gaseous TiO(OH)2⁻, doublet, anion of: dihydroxooxotitanium by ωB97X-D3(BJ) → minimum center–ligand bond length r(Ti–O) 1.668 angstrom, max. central atom-ligand distance d(Ti-O) 1.930 angstrom, narrowest O–Ti–O angle 119 °, ∠(O–Ti–O)_max 121 °
gaseous Ti(OMe)4(OH2)⁺, doublet, cation of: aquatetramethoxotitanium by ωB97X-D3(BJ) → minimum center–ligand bond length r(Ti–O) 1.762 angstrom, max. central atom-ligand distance d(Ti-O) 2.159 angstrom, narrowest O–Ti–O angle 85 °, ∠(O–Ti–O)_max 175 °
gaseous [Ti(OiPr)4]2 by PBE0-D3(BJ) → minimum Ti-O distance from the central atom to a ligand 1.802 angstrom, maximum Ti-O distance between the central atom and its ligands 2.181 angstrom, IAO atomic charge at the Ti centre 1.51 e, Q$_{Bader}$ of the central Ti 2.35 e, intramolecular distance between the two central atoms 3.297 angstrom
gaseous Ti(OMe)3(OiPr) by PBE0-D3(BJ) → minimum Ti-O distance from the central atom to a ligand 1.792 angstrom, maximum Ti-O distance between the central atom and its ligands 1.795 angstrom, IAO atomic charge at the Ti centre 1.50 e, Q$_{Bader}$ of the central Ti 2.32 e
gaseous [Ti(OMe)4]2 by PBE0-D3(BJ) → minimum Ti-O distance from the central atom to a ligand 1.801 angstrom, maximum Ti-O distance between the central atom and its ligands 2.105 angstrom, IAO atomic charge at the Ti centre 1.53 e, Q$_{Bader}$ of the central Ti 2.35 e, intramolecular distance between the two central atoms 3.277 angstrom
gaseous Ti(OMe)4(C2H4) by PBE0-D3(BJ) → minimum Ti-O distance from the central atom to a ligand 1.789 angstrom, maximum Ti-O distance between the central atom and its ligands 1.800 angstrom, minimum Ti-C distance from the central atom to a ligand 3.994 angstrom, maximum Ti-C distance between the central atom and its ligands 4.063 angstrom, IAO atomic charge at the Ti centre 1.50 e, Q$_{Bader}$ of the central Ti 2.32 e
BTO in P4mm, no. 99, tetragonal perovskite structure, in shear on (010) along [001], other stresses relaxed by r2SCAN meta-GGA (remark: in r2SCAN the structure is unstable, or nearly so, even before it's strained) → min. Ti-O distance at max. stress (neighbors defined at zero strain) 1.78 angstrom, longest Ti-O distance at maximum stress among pairs that are neighbours in the undeformed lattice 2.72 angstrom, min. Ba-O distance at max. stress (neighbors defined at zero strain) 2.71 angstrom, longest Ba-O distance at maximum stress among pairs that are neighbours in the undeformed lattice 3.20 angstrom